| compound | symmetry | system | functional | mean outward shift of the defect site's first shell of neighbours [Å] | largest shift of a host atom [Å] |
|---|---|---|---|---|---|
| Hf₆VC₇ | No. 12 | neutral C vacancy (Vac(C)) (site 4 of 4), 42-atom supercell | r²SCAN | 0.189 | 0.288 |